Simulation summary

- aqueous [BaF(H2O)7]⁺, distorted dodecahedral, singlet: ωB97M-V/SMD//B3LYP-D4 with no outer waters IAO atomic charge of the fluorine ligand -0.97 e, average intrinsic atomic orbital (IAO) charge per coordinated water molecule 0.02 e